First-principles data

r²SCAN with HSE06 band edges predicts that As on Si's site in coesite (SiO2) [C2/c] (site 8f at 0.22 0.41 0.46) has a N_unpaired (q = +1) of 0.00, a N_unpaired (q = 0) of 1 and a N_unpaired (q = -1) of 0.00. r²SCAN with HSE06 band edges gives Mg on Y's site in Y2S3 [Pnma] (site 4c at 0.01 0.25 0.19) a N_unpaired (q = +1) of 0.00, a N_unpaired (q = 0) of 1 and a N_unpaired (q = -1) of 0.00. r²SCAN with HSE06 band edges predicts that a Ga antisite on the S site in calcium thiogallate [Fddd, orthorhombic] (site 32h at 0.0 0.34 0.5) (remark: further charges may be stable) has a N_unpaired (q = +3) of 0.00, a N_unpaired (q = +2) of 1, a N_unpaired (q = +1) of 0.00, a N_unpaired (q = -1) of 0.00, a N_unpaired (q = -2) of 1 and a N_unpaired (q = -3) of 0.00. r²SCAN with HSE06 band edges predicts that a La antisite on the Ba site in Ba2LaNbO6 [C2/m, monoclinic] (remark: further charges may be stable) has a N_unpaired (q = +1) of 0.00 and a N_unpaired (q = 0) of 1. r²SCAN with HSE06 band edges predicts that a Na atom occupying a Sr lattice site in rock-salt strontia [Fm-3m, cubic] (remark: further charges may be stable) has a N_unpaired (q = 0) of 1 and a N_unpaired (q = -1) of 0.00. r²SCAN with HSE06 band edges predicts that Sr on Ga's site in wurtzite GaN [P63mc] (remark: further charges may be stable) has a N_unpaired (q = 0) of 1 and a N_unpaired (q = -1) of 0.00. r²SCAN with HSE06 band edges gives a F interstitial in cesium hexafluorozirconate [P-3m1, trigonal] a N_unpaired (q = +1) of 0.00, a N_unpaired (q = 0) of 1 and a N_unpaired (q = -1) of 0.00. r²SCAN with HSE06 band edges predicts that a Ti interstitial in monoclinic bismuth titanate (remark: further charges may be stable) has a N_unpaired (q = +4) of 0.00, a N_unpaired (q = +3) of 1 and a N_unpaired (q = +2) of 0.00.